Simulation summary

cubic Ni<sub>4</sub>PdIn in F-43m
functional: DFT (r2SCAN)
volume magnetization μ<sub>0M</sub>: 0.26 T
spin polarisation at the Fermi level: -42 %

rhombohedral Mn<sub>3</sub>PtO<sub>8</sub> in R-3m
functional: r2SCAN+U+rVV10
volume magnetization μ<sub>0M</sub>: 0.81 T